Pca2_1 HfO2 (101) slab in vacuum (8 cation layers), polar axis c, 1×2 cell, with 3 × (OH⁻ added on the positive face and H⁺ added on the negative face) per 73 Å² cell by PBEsol on r2SCAN+rVV10 geometries (remark: not checked against measurements; includes the effect of the field from its faces' net charge; the bare film is only metastable) => ΔE per surface charge pair added by H2O uptake, vs. the bare slab (negative if favorable) -2.571 eV
t-Hf0.5Zr0.5O2 (101) slab in vacuum (P42/nmc, 5 cation layers), indexed on a 3.6 × 3.6 × 5.2 Å cell, Hf and Zr in alternate planes, with 1 HF taken up on each face per 45 Å² cell by r2SCAN+rVV10 (remark: not checked against measurements; the bare film is only metastable) => ΔE per adsorbed HF with respect to the clean film (negative when adsorption is favored) -2.419 eV
t-ZrO2 (110) slab in vacuum (P42/nmc, 6 cation layers), indexed on a 3.6 × 3.6 × 5.2 Å cell, with 2 × (O replaced by 2 F) on each face per 26 Å² cell by PBEsol on r2SCAN+rVV10 geometries (remark: not checked against measurements; the bare film is only metastable; it may have no barrier to the lower form; only metastable) => formation energy of the F-substituted slab from the clean slab and HF with loss of H2O, per O replaced by 2 F (negative if favourable) -2.524 eV